First-principles data

HSE06 hybrid DFT run on rhombohedral Mg₂Se₄TeZn₃ in R3m finished: calculated band gap = 1.5 eV
HSEsol run on tetragonal ordered Sn₀.₅Ge₀.₅S₂ in I4̄ finished: calculated band gap = 3.0 eV
GW (G₀W₀@HSE06) run on orthorhombic Ca₂O₅STi₂ in Fmm2 finished: calculated band gap = 4.9 eV
HSE06 hybrid DFT run on AgInSTe in Cc, (010) surface, 13.0 Å film finished: calculated band gap = 1.8 eV
HSE06 hybrid DFT run on hexagonal niobium indium sulfide (NbInS₂) in P6̄m2 finished: calculated band gap = 0.0 eV
HSEsol run on tetragonal FPrS in P4/nmm finished: calculated band gap = 1.9 eV [observed: optical gap = 2.6 eV (tetragonal, PbFCl type, diffuse reflectance)]
HSE12s run on La5IrGa2 in Pbam, (010) surface, 12.1 Å film finished: calculated band gap = 0.0 eV
HSE06 hybrid DFT run on SrPdCuGe2 in I-4m2, (100) surface, 6.5 Å film finished: calculated band gap = 0.0 eV